Simulation summary

the reaction CCCHCHCHCC* → CHCHCC* + CHCC* on Mo(110) | harmonic transition-state theory on rev-vdW-DF2 (remark: this method missed its lab check on barriers) | log₁₀ of the forward rate constant k$_{f}$ (s⁻¹) at 200 °C 2.0 | log₁₀ of the forward rate constant k$_{f}$ (s⁻¹) at 300 °C 4.0 | log₁₀ of the forward rate constant k$_{f}$ (s⁻¹) at 400 °C 5.3 | log10 k$_{b}$ (s⁻¹ per site, unit coverages) at 300 °C 1.7
conversion of surface-bound Me-amd and CH$_{3}$CH$_{2}$OH into surface-bound HMe-amd and CH$_{3}$CH$_{2}$O on ruthenium (0001), HMe-amd: N,N'-dimethylacetamidine, Me-amd: N,N'-dimethylacetamidinate | harmonic transition-state theory on r2SCAN+rVV10//rev-vdW-DF2 (remark: the same calculation in rev-vdW-DF2 missed its lab check on barriers) | common logarithm of the rate constant of the forward reaction in s⁻¹ per site, at 200 °C and unit coverages 10.0 | common logarithm of the rate constant of the forward reaction in s⁻¹ per site, at 300 °C and unit coverages 10.3 | common logarithm of the rate constant of the forward reaction in s⁻¹ per site, at 400 °C and unit coverages 10.5 | log10 k$_{b}$ (s⁻¹ per site, unit coverages) at 300 °C 8.5
breakdown of Rh(CH$_{2}$CHCH$_{2}$)(CH$_{2}$CHCH) already adsorbed on rhodium (111) into Rh(CH$_{2}$CHCH$_{2}$)* and CH$_{2}$CHCH* | harmonic transition-state theory on rev-vdW-DF2 (remark: this method missed its lab check on barriers; the saddle has no imaginary mode on a rigid slab) | log₁₀ of the forward rate constant k$_{f}$ (s⁻¹) at 200 °C 9.1 | log₁₀ of the forward rate constant k$_{f}$ (s⁻¹) at 300 °C 9.8 | log₁₀ of the forward rate constant k$_{f}$ (s⁻¹) at 400 °C 10.4 | log10 k$_{b}$ (s⁻¹ per site, unit coverages) at 300 °C 12.3
the reaction CH3C(CH)OH* → CH3C(CH)O* + H* on Ir(111) | harmonic transition-state theory on r2SCAN+rVV10//rev-vdW-DF2 (remark: the same calculation in rev-vdW-DF2 missed its lab check on barriers) | log₁₀ of the forward rate constant k$_{f}$ (s⁻¹) at 200 °C 9.2 | log₁₀ of the forward rate constant k$_{f}$ (s⁻¹) at 300 °C 10.0 | log₁₀ of the forward rate constant k$_{f}$ (s⁻¹) at 400 °C 10.7 | log10 k$_{b}$ (s⁻¹ per site, unit coverages) at 300 °C 3.9
*SiBr$_{3}$N(CH$_{3}$)$_{2}$ → *SiBr$_{2}$N(CH$_{3}$)$_{2}$ + *Br on t-MoSi$_{2}$(112) (tetragonal phase, Si-terminated) | harmonic transition-state theory on r2SCAN+rVV10//rev-vdW-DF2 (remark: the same calculation in rev-vdW-DF2 missed its lab check on barriers) | log₁₀ of the forward rate constant k$_{f}$ (s⁻¹) at 200 °C 5.6 | log₁₀ of the forward rate constant k$_{f}$ (s⁻¹) at 300 °C 6.9 | log₁₀ of the forward rate constant k$_{f}$ (s⁻¹) at 400 °C 7.8 | log10 k$_{b}$ (s⁻¹ per site, unit coverages) at 300 °C -7.5 | log10 γ at 300 °C, γ = reaction probability per gas-surface collision -3.1